According to r2SCAN+rVV10, neutral antisite Au on the In sublattice (AuIn) in Ca₃AuIn₃Ge₂ (space group #157) (supercell of 27 atoms) has a density of electronic states g(E) within roughly 0.4 eV on either side of the Fermi level of 0.243 states/eV per atom. At the DFT-PBEsol level, an Ag-for-Al substitution (AgAl) in Pt₃Al (space group #127) (1-in-8 replacement) (remark: doubtful) shows a substitution energy E_sub of 3.44 eV.